Calculated properties

When V on In's site in zinc-blende InAs (space group F-43m) (neutral, 2 unpaired electrons) is calculated with HSE06, the on-site force constant of V (in any direction) is 10.0 eV/Å².